Computed values

compound; symmetry; case; theory; remark; result
Zr8N5 (100); P-4m2; Zr4N2-terminated, with Zr4N3 beneath; DFT-r2SCAN; -; workfunction 3.20 eV
Ba6TeSe2S3 (100); C2/m; BaSeS-terminated, with Ba beneath, from the bulk band edges; r2SCAN+rVV10; -; ionization energy 4.29 eV
orthorhombic lanthanum gallate; Pnma; La-on-Ga antisite (La_Ga), in the growth limit that most favours this defect; r2SCAN with HSE06 band edges; -; E_form (EF at midgap) 3.77 eV
Tb4N2Se3 (31-2); C2/m; N-terminated, with Tb4Se3 beneath; DFT-r2SCAN; -; E_surf 0.70 J m⁻²
tetragonal SZO; I4/mcm; O vacancy (V_O), under growth conditions most conducive to the defect, on the 4a site at (0, 0, 0.25); r2SCAN with HSE06 band edges; "further charges may be stable; The perfect crystal gains by a distortion that a defect or a carrier set off in another calculation, so it is probably unstable at 0 K, and these numbers are for the undistorted form"; E_form (EF at midgap) -1.73 eV
GeSeS; P21/c; Al on Ge's site; r2SCAN+rVV10 with HSE06 band edges; further charges may be stable; "ZPL (e⁻ capture at q = 0) 1.84 eV; relaxation energy for electron capture in charge state 0 0.50 eV; mean phonon energy Eph for capture of an electron by the 0 charge state 28 meV; Huang–Rhys factor S (lower bound, electron capture, q = 0) 18.1; classical electron capture barrier for charge state 0 0.89 eV; luminescence band maximum for radiative capture of an electron by the defect with charge 0 1.34 eV"
GaAlSe3 (110); Cc; Se-terminated, with Ga beneath and, on the other side, Se-terminated, with Se and Ga beneath; r2SCAN+rVV10; -; "avg. surface energy γs 0.81 J m⁻²; azimuthally averaged mean surface stress (tensile > 0) 0.0 N/m"
NiRuF6 (0001); R-3; terminated by a half layer of Ni, with 3 F beneath; r2SCAN+U; -; "offset of occupied surface levels above the VB edge 0.36 eV; directionally averaged tensile surface stress -1.2 N/m"
Sr3SiO (010); Pnma; terminated by a half layer of Sr, with O beneath, from the bulk band edges; r2SCAN+rVV10; -; ionization energy 2.02 eV
tungsten sulfoselenide (WSeS); P-6m2; N atom occupying a Se lattice site (N_Se); r2SCAN+rVV10 with HSE06 band edges; -; "number of unpaired electrons in the 0 charge state 1; number of unpaired electrons in the -1 charge state 0.00"
CaPd4Ag (100); F-43m; terminated by a half layer of Ag, with 2 Pd beneath; DFT-r2SCAN; -; E_surf 1.30 J m⁻²
Gd3NbO7 (-112); P-1; O-terminated, with O and O beneath; DFT-r2SCAN; -; E_surf 0.86 J m⁻²